trigonal Mg3Ga3Si2SbO14 (space group P321, no. 150) by r²SCAN -> ΔH_f -2.49 eV per atom